DFT results

- wurtzite-derived Mg2N3P: Boltzmann equation in r2SCAN coherence fraction κ_C/(κ_P + κ_C) at room temperature from r2SCAN BTE calculations 1.46 %, max/min LTC anisotropy at room temperature (DFT-r2SCAN + BTE) 1.40, lattice thermal conductivity along the least conductive direction at room temperature (BTE, r2SCAN) 22.60 W m⁻¹ K⁻¹, r2SCAN Boltzmann-equation mean phonon linewidth relative to frequency at room temperature 0.92 %, mean κ_lat at room temperature obtained by solving the phonon Boltzmann equation with r2SCAN force constants 27.63 W m⁻¹ K⁻¹
- Al2BiSb (space group No. 122): Boltzmann equation in r2SCAN+rVV10 coherence fraction κ_C/(κ_P + κ_C) at room temperature from r2SCAN BTE calculations 0.51 %, max/min LTC anisotropy at room temperature (DFT-r2SCAN + BTE) 1.12, lattice thermal conductivity along the least conductive direction at room temperature (BTE, r2SCAN) 16.86 W m⁻¹ K⁻¹, r2SCAN Boltzmann-equation mean phonon linewidth relative to frequency at room temperature 0.27 %, mean κ_lat at room temperature obtained by solving the phonon Boltzmann equation with r2SCAN force constants 18.25 W m⁻¹ K⁻¹
- stannite-type CdCu2SiTe4: Boltzmann equation in r2SCAN coherence fraction κ_C/(κ_P + κ_C) at room temperature from r2SCAN BTE calculations 1.96 %, max/min LTC anisotropy at room temperature (DFT-r2SCAN + BTE) 1.28, κ_lat along the lowest-conductivity axis (T = 300 K, r²SCAN) 4.12 W m⁻¹ K⁻¹, r2SCAN Boltzmann-equation mean phonon linewidth relative to frequency at room temperature 1.50 %, mean κ_lat at room temperature obtained by solving the phonon Boltzmann equation with r2SCAN force constants 4.89 W m⁻¹ K⁻¹
- Ag2GeO3 (space group No. 19): Boltzmann equation in r2SCAN coherence fraction κ_C/(κ_P + κ_C) at room temperature from r2SCAN BTE calculations 27.77 %, ratio of the largest to the smallest principal lattice thermal conductivity at room temperature calculated with r2SCAN 1.38, κ_lat along the lowest-conductivity axis (T = 300 K, r²SCAN) 1.15 W m⁻¹ K⁻¹, mode-averaged phonon linewidth normalized by frequency at room temperature with the r2SCAN meta-GGA 4.2 %, mean κ_lat at room temperature obtained by solving the phonon Boltzmann equation with r2SCAN force constants 1.38 W m⁻¹ K⁻¹
- Ca3GeO5 (space group No. 186): Boltzmann equation in r2SCAN coherence fraction κ_C/(κ_P + κ_C) at room temperature from r2SCAN BTE calculations 11.14 %, ratio of the largest to the smallest principal lattice thermal conductivity at room temperature calculated with r2SCAN 1.03, κ_lat along the lowest-conductivity axis (T = 300 K, r²SCAN) 4.26 W m⁻¹ K⁻¹, mode-averaged phonon linewidth normalized by frequency at room temperature with the r2SCAN meta-GGA 2.6 %, mean κ_lat at room temperature obtained by solving the phonon Boltzmann equation with r2SCAN force constants 4.34 W m⁻¹ K⁻¹
- Zn2TeSe (space group I-42d): Boltzmann equation in r2SCAN coherence fraction κ_C/(κ_P + κ_C) at room temperature from r2SCAN BTE calculations 1.83 %, max/min LTC anisotropy at room temperature (DFT-r2SCAN + BTE) 1.01, lattice thermal conductivity along the least conductive direction at room temperature (BTE, r2SCAN) 11.01 W m⁻¹ K⁻¹, r2SCAN Boltzmann-equation mean phonon linewidth relative to frequency at room temperature 0.91 %, mean κ_lat at room temperature obtained by solving the phonon Boltzmann equation with r2SCAN force constants 11.10 W m⁻¹ K⁻¹
- Al4As4SeZn (space group No. 160): Boltzmann equation in r2SCAN+rVV10 coherence fraction κ_C/(κ_P + κ_C) at room temperature from r2SCAN BTE calculations 0.43 %, max/min LTC anisotropy at room temperature (DFT-r2SCAN + BTE) 1.96, lattice thermal conductivity along the least conductive direction at room temperature (BTE, r2SCAN) 14.81 W m⁻¹ K⁻¹, r2SCAN Boltzmann-equation mean phonon linewidth relative to frequency at room temperature 0.49 %, average κ_lat (r2SCAN+vdW, 300 K) 24.32 W m⁻¹ K⁻¹
- GaInSe4Zn (space group No. 82): Boltzmann equation in r2SCAN+rVV10 coherence fraction κ_C/(κ_P + κ_C) at room temperature from r2SCAN BTE calculations 0.89 %, max/min LTC anisotropy at room temperature (DFT-r2SCAN + BTE) 1.03, lattice thermal conductivity along the least conductive direction at room temperature (BTE, r2SCAN) 6.15 W m⁻¹ K⁻¹, r2SCAN Boltzmann-equation mean phonon linewidth relative to frequency at room temperature 0.80 %, average κ_lat (r2SCAN+vdW, 300 K) 6.27 W m⁻¹ K⁻¹
- Mg6GeO8 (space group Fm-3m): Boltzmann equation in r2SCAN coherence fraction κ_C/(κ_P + κ_C) at room temperature from r2SCAN BTE calculations 4.15 %, max/min LTC anisotropy at room temperature (DFT-r2SCAN + BTE) 1.00, κ_lat along the lowest-conductivity axis (T = 300 K, r²SCAN) 14.9 W m⁻¹ K⁻¹, r2SCAN Boltzmann-equation mean phonon linewidth relative to frequency at room temperature 1.11 %, mean κ_lat at room temperature obtained by solving the phonon Boltzmann equation with r2SCAN force constants 14.85 W m⁻¹ K⁻¹
- As3OSr3Ta (space group No. 62): Boltzmann equation in r2SCAN coherence fraction κ_C/(κ_P + κ_C) at room temperature from r2SCAN BTE calculations 5.19 %, ratio of the largest to the smallest principal lattice thermal conductivity at room temperature calculated with r2SCAN 2.16, κ_lat along the lowest-conductivity axis (T = 300 K, r²SCAN) 1.88 W m⁻¹ K⁻¹, mode-averaged phonon linewidth normalized by frequency at room temperature with the r2SCAN meta-GGA 1.2 %, mean κ_lat at room temperature obtained by solving the phonon Boltzmann equation with r2SCAN force constants 3.14 W m⁻¹ K⁻¹
- Ge2Se3 (space group No. 166): Boltzmann equation in r2SCAN+D4 coherence fraction κ_C/(κ_P + κ_C) at room temperature from r2SCAN BTE calculations 5.00 %, r2SCAN+vdW average phonon linewidth-to-frequency ratio at room temperature 2.7 %
- Al2CS (space group I-42d): Boltzmann equation in r2SCAN coherence fraction κ_C/(κ_P + κ_C) at room temperature from r2SCAN BTE calculations 0.40 %, max/min LTC anisotropy at room temperature (DFT-r2SCAN + BTE) 1.12, κ_lat along the lowest-conductivity axis (T = 300 K, r²SCAN) 62.2 W m⁻¹ K⁻¹, r2SCAN Boltzmann-equation mean phonon linewidth relative to frequency at room temperature 0.29 %, mean κ_lat at room temperature obtained by solving the phonon Boltzmann equation with r2SCAN force constants 64.62 W m⁻¹ K⁻¹
- Cu2Ga2STe3 (space group No. 5): Boltzmann equation in r2SCAN coherence fraction κ_C/(κ_P + κ_C) at room temperature from r2SCAN BTE calculations 0.92 %, max/min LTC anisotropy at room temperature (DFT-r2SCAN + BTE) 1.07, lattice thermal conductivity along the least conductive direction at room temperature (BTE, r2SCAN) 7.02 W m⁻¹ K⁻¹, r2SCAN Boltzmann-equation mean phonon linewidth relative to frequency at room temperature 1.51 %, mean κ_lat at room temperature obtained by solving the phonon Boltzmann equation with r2SCAN force constants 7.19 W m⁻¹ K⁻¹, isotropically averaged lattice contribution to the thermal conductivity for a crystallite size of 20 nm at room temperature (DFT, r2SCAN) 1.69 W m⁻¹ K⁻¹
- As2Cs2Pd (space group No. 63): Boltzmann equation in r2SCAN coherence fraction κ_C/(κ_P + κ_C) at room temperature from r2SCAN BTE calculations 13.36 %, ratio of the largest to the smallest principal lattice thermal conductivity at room temperature calculated with r2SCAN 2.15, κ_lat along the lowest-conductivity axis (T = 300 K, r²SCAN) 0.39 W m⁻¹ K⁻¹, mode-averaged phonon linewidth normalized by frequency at room temperature with the r2SCAN meta-GGA 3.6 %, mean κ_lat at room temperature obtained by solving the phonon Boltzmann equation with r2SCAN force constants 0.59 W m⁻¹ K⁻¹
- wurtzite MgSe (space group P63mc): Boltzmann equation in r2SCAN coherence fraction κ_C/(κ_P + κ_C) at room temperature from r2SCAN BTE calculations 0.15 %, max/min LTC anisotropy at room temperature (DFT-r2SCAN + BTE) 1.17, lattice thermal conductivity along the least conductive direction at room temperature (BTE, r2SCAN) 23.56 W m⁻¹ K⁻¹, r2SCAN Boltzmann-equation mean phonon linewidth relative to frequency at room temperature 0.74 %, mean κ_lat at room temperature obtained by solving the phonon Boltzmann equation with r2SCAN force constants 24.91 W m⁻¹ K⁻¹
- AlGaTe3 (space group No. 9): Boltzmann equation in r2SCAN coherence fraction κ_C/(κ_P + κ_C) at room temperature from r2SCAN BTE calculations 1.15 %, max/min LTC anisotropy at room temperature (DFT-r2SCAN + BTE) 1.51, lattice thermal conductivity along the least conductive direction at room temperature (BTE, r2SCAN) 3.28 W m⁻¹ K⁻¹, mode-averaged phonon linewidth normalized by frequency at room temperature with the r2SCAN meta-GGA 0.9 %, mean κ_lat at room temperature obtained by solving the phonon Boltzmann equation with r2SCAN force constants 4.14 W m⁻¹ K⁻¹
- orthorhombic LaGaO3 (space group Pnma): Boltzmann equation in r2SCAN coherence fraction κ_C/(κ_P + κ_C) at room temperature from r2SCAN BTE calculations 13.00 %, max/min LTC anisotropy at room temperature (DFT-r2SCAN + BTE) 1.39, lattice thermal conductivity along the least conductive direction at room temperature (BTE, r2SCAN) 3.86 W m⁻¹ K⁻¹, mode-averaged phonon linewidth normalized by frequency at room temperature with the r2SCAN meta-GGA 3.0 %, mean κ_lat at room temperature obtained by solving the phonon Boltzmann equation with r2SCAN force constants 4.69 W m⁻¹ K⁻¹
- TiGe2O6 (space group C2/c): Boltzmann equation in r2SCAN coherence fraction κ_C/(κ_P + κ_C) at room temperature from r2SCAN BTE calculations 13.80 %, max/min LTC anisotropy at room temperature (DFT-r2SCAN + BTE) 1.95, lattice thermal conductivity along the least conductive direction at room temperature (BTE, r2SCAN) 2.50 W m⁻¹ K⁻¹, r2SCAN Boltzmann-equation mean phonon linewidth relative to frequency at room temperature 2.83 %, mean κ_lat at room temperature obtained by solving the phonon Boltzmann equation with r2SCAN force constants 3.35 W m⁻¹ K⁻¹, isotropically averaged lattice contribution to the thermal conductivity for a crystallite size of 20 nm at room temperature (DFT, r2SCAN) 2.23 W m⁻¹ K⁻¹
- GeS4Zn2 (space group No. 121): Boltzmann equation in r2SCAN coherence fraction κ_C/(κ_P + κ_C) at room temperature from r2SCAN BTE calculations 0.65 %, max/min LTC anisotropy at room temperature (DFT-r2SCAN + BTE) 1.62, κ_lat along the lowest-conductivity axis (T = 300 K, r²SCAN) 10.4 W m⁻¹ K⁻¹, r2SCAN Boltzmann-equation mean phonon linewidth relative to frequency at room temperature 1.36 %, mean κ_lat at room temperature obtained by solving the phonon Boltzmann equation with r2SCAN force constants 12.52 W m⁻¹ K⁻¹
- RbGe3As3 (space group Pnma): Boltzmann equation in r2SCAN coherence fraction κ_C/(κ_P + κ_C) at room temperature from r2SCAN BTE calculations 4.40 %, max/min LTC anisotropy at room temperature (DFT-r2SCAN + BTE) 12.93, lattice thermal conductivity along the least conductive direction at room temperature (BTE, r2SCAN) 0.35 W m⁻¹ K⁻¹, r2SCAN Boltzmann-equation mean phonon linewidth relative to frequency at room temperature 1.60 %, mean κ_lat at room temperature obtained by solving the phonon Boltzmann equation with r2SCAN force constants 1.90 W m⁻¹ K⁻¹
- BiCa2O6Sc (space group No. 14): Boltzmann equation in r2SCAN coherence fraction κ_C/(κ_P + κ_C) at room temperature from r2SCAN BTE calculations 12.48 %, max/min LTC anisotropy at room temperature (DFT-r2SCAN + BTE) 1.18, lattice thermal conductivity along the least conductive direction at room temperature (BTE, r2SCAN) 3.89 W m⁻¹ K⁻¹, r2SCAN Boltzmann-equation mean phonon linewidth relative to frequency at room temperature 2.58 %, mean κ_lat at room temperature obtained by solving the phonon Boltzmann equation with r2SCAN force constants 4.13 W m⁻¹ K⁻¹
- BiO2 (space group C2/c): Boltzmann equation in r2SCAN coherence fraction κ_C/(κ_P + κ_C) at room temperature from r2SCAN BTE calculations 5.70 %, max/min LTC anisotropy at room temperature (DFT-r2SCAN + BTE) 1.87, lattice thermal conductivity along the least conductive direction at room temperature (BTE, r2SCAN) 3.42 W m⁻¹ K⁻¹, r2SCAN Boltzmann-equation mean phonon linewidth relative to frequency at room temperature 2.17 %, mean κ_lat at room temperature obtained by solving the phonon Boltzmann equation with r2SCAN force constants 4.65 W m⁻¹ K⁻¹, isotropically averaged lattice contribution to the thermal conductivity for a crystallite size of 20 nm at room temperature (DFT, r2SCAN) 2.33 W m⁻¹ K⁻¹
- Na3O4Sb (space group No. 13): Boltzmann equation in r2SCAN coherence fraction κ_C/(κ_P + κ_C) at room temperature from r2SCAN BTE calculations 11.53 %, max/min LTC anisotropy at room temperature (DFT-r2SCAN + BTE) 1.55, lattice thermal conductivity along the least conductive direction at room temperature (BTE, r2SCAN) 2.63 W m⁻¹ K⁻¹, r2SCAN Boltzmann-equation mean phonon linewidth relative to frequency at room temperature 2.79 %, mean κ_lat at room temperature obtained by solving the phonon Boltzmann equation with r2SCAN force constants 3.32 W m⁻¹ K⁻¹
- In2MgN2 (space group No. 166): Boltzmann equation in r2SCAN coherence fraction κ_C/(κ_P + κ_C) at room temperature from r2SCAN BTE calculations 1.70 %, max/min LTC anisotropy at room temperature (DFT-r2SCAN + BTE) 1.07, lattice thermal conductivity along the least conductive direction at room temperature (BTE, r2SCAN) 9.24 W m⁻¹ K⁻¹, r2SCAN Boltzmann-equation mean phonon linewidth relative to frequency at room temperature 2.78 %, mean κ_lat at room temperature obtained by solving the phonon Boltzmann equation with r2SCAN force constants 9.66 W m⁻¹ K⁻¹